{"compound": "SrAu2Sn2", "space_group": "#129", "method": "PBEsol", "volume [Å³ per atom]": 24.6}
{"compound": "fcc Pt", "system": "(311) slab, 4.7 Å film", "experiment": "Pt (Fm-3m): work function 5.6 eV (approximate value)", "method": "PBEsol", "work function [eV]": 5.84}
{"compound": "FrCdP", "space_group": "P4/nmm", "system": "(100) surface, 20.2 Å film", "method": "HSE06", "electron affinity [eV]": 2.45}
{"compound": "thortveitite-type Sc2Ge2O7", "system": "(110) slab, 5.1 Å film", "method": "HSEsol", "theoretical band gap [eV]": 5.54}
{"compound": "K3CoN6O12", "space_group": "Fm-3", "system": "neutral K vacancy (site 1 of 2), 44-atom cell, from the pure elements", "method": "PBEsol", "formation energy [eV]": 5.03}
{"compound": "Mo4Rh5Zn", "space_group": "P4/mmm", "method": "PET-MAD-S 1.6 (machine-learned potential)", "volume [Å³ per atom]": 14.3}
{"compound": "Ba3ScPb2O9", "space_group": "#164", "system": "neutral Pb monovacancy, 30-atom cell", "method": "LAK", "remark": "doubtful: the cell, or its vacuum, may be too small for this result", "density of states within about 0.4 eV of the Fermi level [states/eV per atom]": 0.491}
{"compound": "Nb3WMo8", "space_group": "#71", "system": "(001) slab, 14.2 Å film", "method": "r2SCAN", "density of states within about 0.2 eV of the Fermi level [states/eV per atom]": 0.670}
{"compound": "RhNi3", "space_group": "#139", "method": "r2SCAN", "remark": "doubtful: it includes the strain energy of another functional's geometry", "formation energy [eV per atom]": 0.00}
{"compound": "Zr3Pt3ZnAl2", "system": "film, in (010) orientation,, about 12 Å thick ({10-10} on the underlying hexagonal axes), with Ni for the outermost Pt", "method": "HISS+SOC", "theoretical band gap [eV]": 0.00}
{"compound": "Mg3Pt4Zn", "space_group": "#139", "system": "neutral antisite Pt on the Mg sublattice (next to 4 Mg and 8 Pt), 32-atom cell", "method": "PBEsol", "density of states within about 0.4 eV of the Fermi level [states/eV per atom]": 0.279}
{"compound": "Ga4P3As", "space_group": "#36", "system": "Ge substituting for As, 1 in 4", "method": "GAM", "remark": "doubtful: it includes the strain energy of another functional's geometry", "substitution energy [eV]": 1.53}